Within DFT (PBE), LuFeTe$_{3}$ (lutetium iron telluride) (Pm$\bar{3}$m, no. 221) (remark: doubtful) is found to have a net magnetic moment of 0.54 μB/atom.

Within DFT (PBE), TaFeP (tantalum iron phosphide) (Pnma, no. 62) is found to have a net magnetic moment of 0.00 μB/atom.